DFT results

compound	space group	system	theory	remark	result
Ti2PtAl3	#194	neutral aluminum-on-platinum antisite defect, simulation box of 36 atoms	HSE06	-	density of states within about 0.4 eV of the Fermi energy 0.374 states/eV per atom; degree of spin polarisation around EF -23.52 %; maximum local spin moment 1.006 μB
Ba2Au3AgGa4	#115	-	PBEsol	-	density of states within about 0.4 eV of the Fermi energy 0.538 states/eV per atom
ordered Sn0.0625Si0.9375	#156	neutral silicon monovacancy (site 9 of 15), simulation box of 64 atoms	r²SCAN	doubtful: the cells may differ in a second way, such as a distortion that only some of them made, so their differences needn't come from the stated change	average nearest-neighbor outward relaxation at the defect site 0.056 Å; largest atomic shift in the host crystal 0.287 Å
MgSc2MnO6	#148	-	CHGNet 0.3.0 (machine-learned potential)	-	B0 117 GPa